{"compound": "tetragonal Sr2CaBN3 (110)", "space_group": "P4/mmm", "system": "7.8 Å thick film", "method": "GW (G₀W₀@r2SCAN)", "calculated smallest direct gap [eV]": 2.410}
{"compound": "In4GaPAs4", "space_group": "Cm", "system": "(010) surface, 8.4 Å film", "method": "HSE06", "mean distance to the nearest neighbour [Å]": 2.521, "distance between the film's outermost nuclei [Å]": 7.038, "shortest distance between two atoms [Å]": 2.338}